Calculated properties

Task: estimate the r2SCAN+rVV10 result for orthorhombic TlTaS$_{3}$ (space group Pnma, No. 62).
Answer: mean electron mass 0.83 electron masses

Q: What does r2SCAN+D3 give for SbBr3 (space group R3c)?
A: The mean electron mass is 0.85 electron masses.

Task: estimate the DFT-r2SCAN result for thortveitite-type In$_{2}$Si$_{2}$O$_{7}$.
Answer: mean electron mass 0.39 electron masses

Q: What does DFT-r2SCAN give for tetragonal LiZn$_{2}$BO$_{4}$ (space group I-42m, No. 121)?
A: The mean electron mass is 0.39 electron masses.

Q: What does r2SCAN+rVV10 give for monoclinic Ag$_{2}$HgSiSe$_{4}$ (space group Pc, No. 7)?
A: The mean electron mass is 0.12 electron masses.

Task: estimate the DFT-PBE result for tetragonal Ag$_{2}$CuTaSe$_{4}$ (space group P-42m, No. 111).
Answer: mean electron mass 0.68 electron masses

Task: estimate the r2SCAN+rVV10 result for trigonal RbAu$_{3}$Se$_{2}$ (space group P-3m1, No. 164).
Answer: mean electron mass 0.38 electron masses

Q: What does DFT-r2SCAN give for monoclinic RbPb$_{2}$Nb$_{3}$O$_{10}$ (space group Pc, No. 7)?
A: The mean electron mass is 0.64 electron masses.

Task: estimate the DFT-r2SCAN result for Tl2YSbS4 (space group P2/c).
Answer: mean electron mass 0.48 electron masses

Task: estimate the r2SCAN+rVV10 result for triclinic NbSeS$_{2}$ (space group P-1, No. 2).
Answer: mean electron mass 0.64 electron masses

Task: estimate the DFT-r2SCAN result for B-V$_{2}$O$_{5}$ (space group C2/c, No. 15).
Answer: mean electron mass 1.45 electron masses

Task: estimate the DFT-r2SCAN result for orthorhombic ZnSiAsP (space group Pmm2, No. 25).
Answer: mean electron mass 0.23 electron masses

Q: What does r2SCAN+rVV10 give for In2IBr (space group P4/mmm)?
A: The mean electron mass is 0.38 electron masses.

Q: What does DFT-r2SCAN give for monoclinic CaGa$_{2}$GeO$_{6}$ (space group P2$_{1}$/c, No. 14)?
A: The mean electron mass is 0.35 electron masses.

Task: estimate the r2SCAN+rVV10 result for orthorhombic GaOBr (space group Pca2$_{1}$, No. 29).
Answer: mean electron mass 0.38 electron masses

Task: estimate the DFT-r2SCAN result for rocksalt CaSe.
Answer: mean electron mass 0.41 electron masses